First-principles data

Ga3Ru8SiV4 (Pmmm, #47), -3% uniaxial strain along [010] | PET-OMat-S (machine-learned potential) | ΔE vs. the undeformed cell: 10.46 meV/atom | uniaxial stress σ (positive in tension): -8.442 GPa
F6NO2P (C2/m, #12), +1% biaxial strain in the (001) plane | rev-vdW-DF2 | ΔE vs. the undeformed cell: -0.308 meV/atom | average in-plane stress (tensile positive): 0.350 GPa